Calculated properties

α-IrV by HISS => theoretical E_gap 0.0 eV
zirconium carbide (Zr5C4) (space group R-3m), (10-11) surface, 5.7 Å slab by DFT (PBEsol) => theoretical E_gap 0.0 eV
(10-10)-oriented C2NZr3 surface (space group P-3m1), 8.5 Å slab by hybrid DFT (HSE06) => theoretical E_gap 0.0 eV
intermetallic CaYPt2, (110)-cut slab, film thickness ~10 Å, plane indexed on the ordered lattice, Sc replacing the outermost Ca atoms by hybrid DFT (HSE06) => theoretical E_gap 0.0 eV
(110)-oriented intermetallic WRh surface (space group P4/mmm), 5.8 Å slab by PBEsol+DMFT => theoretical E_gap 0.0 eV [expt.: bulk WRh (phase not stated): band gap 0 eV (a metal, no gap)]
(100)-oriented Ag2AlBSe4 surface (space group I-4), 8.6 Å slab by hybrid DFT (HSE06) => theoretical E_gap 1.8 eV
intermetallic Nb2Ni7 (space group C2/m) by DFT (r2SCAN) => theoretical E_gap 0.0 eV
(100)-oriented intermetallic V6Mo surface (space group C2/m), 8.9 Å slab by DFT (PBEsol) => theoretical E_gap 0.0 eV